According to PBEsol, the (100) surface of BaAg2GaGe (space group P4/nmm) (6.8 Å film) has an E_surf of 0.85 J m-2.
At the mBEEF level, SnPtSe(100) (space group #29) (d_slab = 12.5 Å) (remark: doubtful: it includes the strain energy of another functional's geometry) shows an E_surf of 0.92 J m-2.
At the PBEsol level, Au4Nb(110) (space group #87) (d_slab = 9.0 Å) shows an E_surf of 1.31 J m-2.
According to PET-MAD-S 1.6+D3(BJ) (machine-learned potential), GaIn2P2Sb(100) (space group #119) (d_slab = 8.4 Å) has an E_surf of 0.68 J m-2.
According to TM, Mg3Ge2(100) (space group #96) (d_slab = 5.3 Å) (remark: doubtful: it includes the strain energy of another functional's geometry) has an E_surf of 0.86 J m-2.
At the HSE06 level, Zn3Cu2Au3(10-10) (space group #189) (d_slab = 12.1 Å) (remark: doubtful: it includes the strain energy of another functional's geometry) shows an E_surf of 0.98 J m-2.
According to PBEsol, Al2In3N2P3(010) (space group #44) (d_slab = 7.7 Å) has an E_surf of 0.94 J m-2.
At the PBEsol level, ScSeS(100) (space group #4) (d_slab = 7.4 Å) (remark: doubtful: differences from other cells or methods may come from unequal k-meshes, smearings or other settings) shows an E_surf of 0.62 J m-2.